First-principles data

When RuFe3Zn4 (P4/mmm) is calculated with HSE06 (remark: doubtful: the cell isn't fully relaxed), the density of electronic states g(E) within roughly 0.2 eV on either side of the Fermi level is 0.333 states/eV per atom, the degree of spin polarisation around E$_{F}$ is -31.04 % and the maximum local spin moment is 3.271 μB.
We ran r2SCAN on HgCd$_{3}$Zn$_{4}$Te$_{8}$ (R3m, no. 160) (+3.6% shear deformation between [0001] and [1-100]) and found that its harmonic average of the effective mass of holes over crystal directions is 0.204 m₀, its strain energy per atom is 2.171 meV/atom and its τ is 0.601 GPa.
When MoMnAs (P4/nmm, no. 129) (under uniaxial strain of -1.5% in the [100] direction) is calculated with PBEsol, the density of electronic states g(E) within roughly 0.4 eV on either side of the Fermi level is 0.734 states/eV per atom, the maximum local spin moment is 2.864 μB, the strain energy per atom is 0.459 meV/atom and the axial stress under uniaxial loading (tensile positive) is -0.620 GPa.
When C$_{6}$H$_{4}$ClN$_{3}$ (P-1, no. 2) is calculated with rVV10 (remark: doubtful), the electron effective mass is 3.70 m₀.